First-principles data

crystal & space group & system & method & remark & isotropic hyperfine coupling constant a$_{iso}$ for ¹¹⁵In [MHz] & anisotropic ¹¹⁵In hyperfine interaction constant b (A∥ = a + 2b) [MHz] \\
\hline
bixbyite In2O3 & Ia-3 & Mg on In's site next to Mo on In's site, charge +1, spin 1/2, on the In site with 6 O at a mean 2.18 Å and the In site with 6 O at a mean 2.19 Å, about C1 symmetry, nucleus: In with 6 O at 2.10 to 2.39 Å, 3.39 Å from the atom with the most spin & PBEsol on HSE06 geometries & rough, as it's sensitive to the k-mesh; the isotropic part lacks core polarization & 44.0 & 0.92 \\